Simulation summary

Formula & Space group & System & Functional & Distance between the W-C neighbours that the load stretches most (at 27.5% tensile strain) [Å] & Distance between the W-C neighbours that the load stretches most (at 30% tensile strain) [Å] \\
\hline
tungsten monocarbide & P-6m2 & WC-type, [2-1-10] tension under a constant hydrostatic pressure of 4 GPa, other stress components relaxed, stress and strain relative to the hydrostatic state & r2SCAN meta-GGA & 2.390 & 2.398 \\